First-principles data

A sheet of ZrTiSnS₆ was studied in DFT (LDA), where its CBM depth below vacuum equals 6.2 eV.

The (100) surface of Mg2CdZnSe4 (space group I-42m) (5.9 Å film) was studied in HISS, where its CBM depth below vacuum equals 4.9 eV.

Within BEEF-vdW, the Rb₂Na₃Br₅ (0 1 0) surface (space group #12) (8.9 Å film) is found to have a CBM depth below vacuum of 2.5 eV.

Within DFT (LDA), the AgAlO₂ (1 1 0) surface (space group #122) (10.5 Å film) is found to have a CBM depth below vacuum of 5.2 eV.

Within optB88-vdW, the Ba₂HgAsSb (0 1 0) surface (space group #11) (9.4 Å film) is found to have a CBM depth below vacuum of 3.1 eV.

Within hybrid DFT (HSE06), the Cs₂AgBiCl₆ (1 0 0) surface (space group #87) (15.1 Å film) is found to have a CBM depth below vacuum of 3.7 eV.

Within PBEsol+D3, the Cu₂InGaSe₂Te₂ (1 0 0) surface (space group #5) (8.8 Å film) is found to have a CBM depth below vacuum of 3.7 eV.

Within r²SCAN+D3(BJ)-ATM, the YHOS (0 1 0) surface (space group #11) (3.9 Å film) is found to have a CBM depth below vacuum of 1.9 eV.

Within DFT (LDA), the YScCSe (112̄0) surface (space group #160) (5.4 Å film) is found to have a CBM depth below vacuum of 3.0 eV.

the Cd₄ZnSTe₄ (112̄0) surface (space group #160) (4.4 Å film) was studied in hybrid DFT (HSE06), where its CBM depth below vacuum equals 3.2 eV.

Within DFT (r2SCAN), the (100) surface of SrSnS2 (space group P21/m) (4.2 Å film) is found to have a CBM depth below vacuum of 2.3 eV.

The (0001) surface of La2O3 (space group R-3c) (7.7 Å film) was studied in DFT-PBEsol, where its CBM depth below vacuum equals 0.9 eV. Experimentally, La2O3 (P-3m1) has an electron affinity of 1.9 eV.

Within DFT (r2SCAN), a (010) film of MgCdHgS3 (about 8 Å thick ({100} on the underlying tetragonal axes), with Te for the outermost S) is found to have a CBM depth below vacuum of 3.9 eV.

Within r²SCAN+SOC, the Ba₂Se₃ (0 1 0) surface (space group #2) (4.9 Å film) is found to have a CBM depth below vacuum of 1.9 eV.

Within r²SCAN+SOC, the (11-20) surface of KIrS2 (space group R3m) (16.6 Å film) is found to have a CBM depth below vacuum of 2.7 eV.

the RbVO₃ (0 1 0) surface (space group #57) (22.6 Å film) was studied in hybrid DFT (HSE06), where its CBM depth below vacuum equals 2.9 eV.